Calculated properties

compound, system, theory, remark, result
H-covered Ge(111) with one adatom bound to each topmost Ge, "etch step (*Ge)SiHCl2 + HF(g) → *GeH + SiHCl2F(g) (HF breaking the last Si-Ge back bond), A_cell = 1.25 nm²", r2SCAN+rVV10, -, "change in the slab's outward dipole per simulation cell on going from the unreacted surface to the saddle point -0.15 e Å; q_Hirshfeld(reacting Ge, TS) -0.01 e; q_Hirshfeld(reacting Si, TS) 0.30 e; q_Hirshfeld(reacting F, TS) -0.14 e; q_Hirshfeld(reacting H, TS) 0.05 e; dipole moment change Δμz per cell (z pointing out of the surface, after minus before the step, any volatile product removed) 0.15 e Å"
α-cristobalite SiO2(101) slab with 4.9 single Si–OH groups per square nanometer of surface, "reaction O-ZrCl(OH)2* + H2O → O-Zr(OH)3* + HCl (co-reactant's ligand exchange; following O-H* + ZrCl4 → O-ZrCl3* + HCl and then O-ZrCl3* + H2O → O-ZrCl2(OH)* + HCl and then O-ZrCl2(OH)* + H2O → O-ZrCl(OH)2* + HCl; the grafted Zr is bonded to one O and one OH of the surface), A_cell = 1.63 nm²", r2SCAN+rVV10, -, "reaction-induced change in the cell's outward surface dipole, with any gaseous byproduct removed, relative to the surface before the step 0.46 e Å"
dimerized silicon (100)-(2×1) with one Si–H bond per dimer atom, "reaction Si-H* + SiH2(NHtBu)2 → Si-SiH2(NHtBu)* + tBuNH2 (ligand exchange on a hydrogen-ended surface), A_cell = 1.18 nm²", r2SCAN+rVV10, -, "reaction-induced change in the cell's outward surface dipole, with any gaseous byproduct removed, relative to the surface before the step 0.26 e Å"
amorphous Si3N4 with 4.3 NH2 and 4.3 NH per nm², "etch step (*N)SiF3 + HF(g) + HF(g) → *NH + HF(g) + SiF4(g) (HF breaking the last Si-N back bond, with a second HF as the proton's relay; once the site has reacted with 2 HF), at the Si that starts bonded to F at 1.57, F at 1.58, F at 1.59 and N at 1.68 Å, whose 1.68 Å bond breaks, 1.16 nm² cell", r2SCAN+rVV10, "one patch of a glass that a learned potential made; one site of one small amorphous model; the reference surface relaxed to a lower form; the saddle covers only a later part of the step; the surface is metastable, as it has a lower form", "change in the slab's outward dipole per simulation cell on going from the unreacted surface to the saddle point -0.32 e Å; q_Hirshfeld(reacting N, TS) -0.33 e; q_Hirshfeld(reacting Si, TS) 0.60 e"
bare InP(110) slab, "etch step *In + *PH2 + HF(g) → *In-F + PH3(g) (HF turning PH2 into PH3; once the site has reacted with 2 HF), A_cell = 1.47 nm²", r2SCAN+rVV10, the saddle covers only a later part of the step, change in the slab's outward dipole per simulation cell on going from the unreacted surface to the saddle point 0.11 e Å
bare monoclinic ZrO2(-111), "reaction AlMe2(OiPr) → AlMe(OiPr)* + Me* (dissociative adsorption), 1.33 nm² cell", r2SCAN+rVV10, -, "Δμ⊥ of the cell (outward), products adsorbed relative to the surface before the step 0.01 e Å"
"Si2N2O (amorphous, surface groups per nm²: 1.7 NH2, 3.4 OH, 3.4 NH)", "etch step (*NH)(*O)Si(OH)2 + H2O(g) → (*O)Si(OH)3 + *NH2 (H2O breaking the Si-N back bond, with a neighbouring group of the surface as the proton's relay; once the site has reacted with 1 H2O), reacting Si initially has nearest neighbors O at 1.62, 1.63 and 1.66 Å and N at 1.71 Å and loses its bond to the one at 1.71 Å, 1.18 nm² cell", r2SCAN+rVV10, "its edge-sharing tetrahedra may be unusually reactive; one patch of a glass that a learned potential made; one site of one small amorphous model; the surface is metastable, as it has a lower form", "shift in the cell's outward dipole moment in the adsorbed-product state, referenced to the surface before the step 0.05 e Å"
"AlN(10-10), with one OH on each top Al and one H on each top N", "etch step *Al + *NH2 + HF(g) → *Al-F + NH3(g) (HF turning NH2 into NH3; once the site has reacted with 1 HF), 0.93 nm² cell", r2SCAN+rVV10, "the surface is metastable, as it has a lower form", "dipole moment change Δμz per cell (z pointing out of the surface, after minus before the step, any volatile product removed) -0.11 e Å"
bare GaAs(110), "etch step (*As)2(*AsH)GaF → the surface without it + GaF(g) (GaF leaving; once the site has reacted with 1 HF), 1.35 nm² cell", r2SCAN+rVV10, a structure isn't fully relaxed; it's only for a move to another site; the saddle may be that of another motion, change in the slab's outward dipole per simulation cell on going from the unreacted surface to the saddle point 0.02 e Å
hydrogen-passivated Si0.5Ge0.5(100)-2×1 surface with a single H bonded to every dimer atom, "etch step (*GeH)(*Si)2SiH + Cl2(g) → (*Si)2SiHCl + *GeHCl (Cl2 breaking the Si-Ge dimer bond), Si site with initial bond lengths Si–H 1.49 Å, Si–Si 2.35 and 2.36 Å, Si–Ge 2.46 Å, cleavage of the 2.46 Å bond, 1.22 nm² surface cell", r2SCAN+rVV10, one random arrangement of the alloy; the molecule's second half may instead land elsewhere or escape, "shift in the cell's outward dipole moment in the adsorbed-product state, referenced to the surface before the step -0.27 e Å"
"GaN(10-10), with one F on each top Ga and one H on each top N", "etch step *GaF + *NH + HCl(g) → *GaF-Cl + *NH-H (HCl splitting its H-Cl bond over GaF and NH), 0.99 nm² cell", r2SCAN+rVV10, -, "shift in the cell's outward dipole moment in the adsorbed-product state, referenced to the surface before the step -0.09 e Å"
bare surface of noncrystalline InGaZnO4, "etch step F2(g) → F (on 1 O) + F (on 2 Zn) (F2 breaking its F-F bond), A_cell = 1.16 nm²", r2SCAN+rVV10, a lower product lies off this path; one patch of a glass that a learned potential made, "shift in the cell's outward dipole moment in the adsorbed-product state, referenced to the surface before the step -0.04 e Å"
bare monoclinic HfO2(-111), "reaction BCl3 → BCl2* + Cl* (dissociative adsorption), 1.31 nm² cell", r2SCAN+rVV10, -, "Δμ⊥ of the cell (outward), products adsorbed relative to the surface before the step -0.35 e Å"
bare bixbyite Y2O3(111) slab, "etch step (*Cl)2(*O)2(*OH)3YCl → the surface without it + YCl3(g) (YCl3 leaving; once the site has reacted with 3 HCl), A_cell = 1.94 nm²", r2SCAN+rVV10, -, "dipole moment change Δμz per cell (z pointing out of the surface, after minus before the step, any volatile product removed) 1.10 e Å"
"(110) face of GaP, otherwise bare", "reaction SiH3* → SiH2* + H* (decomposition of an adsorbed fragment; the group's H moves to a surface Ga atom that is two bonds from its site, and its Si atom bonds to a surface P atom that is three or more bonds from its site) at two bonded surface atoms (Ga-SiH3 and P-H), A_cell = 1.25 nm²", r2SCAN+rVV10, -, "μz(TS) − μz(initial surface) per cell with z pointing out of the surface 0.11 e Å; Δμ⊥ of the cell (outward), products adsorbed relative to the surface before the step 0.14 e Å"
beta-Ga2O3(010) bearing 5.8 terminal OH/nm² and 5.8 bridging OH/nm², "etch step *Ga + *OH + HF(g) + HF(g) → *Ga-F + HF(g) + H2O(g) (HF turning OH into H2O, with a second HF as the proton's relay), A_cell = 1.37 nm²", r2SCAN+rVV10, -, "dipole moment change Δμz per cell (z pointing out of the surface, after minus before the step, any volatile product removed) -0.15 e Å"
bare (110) surface of rutile SnO2, "etch step *SnF2 + HF(g) → *SnF2-F + H (on 1 O) (HF splitting its H-F bond; once the site has reacted with 2 HF), A_cell = 1.29 nm²", r2SCAN+rVV10, sensitive to the slab's thickness, "dipole moment change Δμz per cell (z pointing out of the surface, after minus before the step, any volatile product removed) -0.11 e Å"
"hydroxylated α-Al2O3(0001), with 5.1 terminal OH and 5.1 bridging OH per nm²", "reaction O-H* + ZrCl4 → O-ZrCl3* + HCl (first ligand exchange), A_cell = 1.37 nm²", r2SCAN+rVV10, -, "reaction-induced change in the cell's outward surface dipole, with any gaseous byproduct removed, relative to the surface before the step -0.10 e Å"